Calculated properties

compound & theory & shortest bond from adsorbate Ta to surface Ta [Å] & shortest bond from adsorbate Ta to surface Al [Å] & shortest bond from adsorbate Cl to surface Al [Å] & longest Ta-Cl bond length within the adsorbate [Å] \\
\hline
TaCl5 adsorbed on Al-terminated Al3Ta(110) & rev-vdW-DF2 & 3.04 & 3.15 & 2.30 & 2.51 \\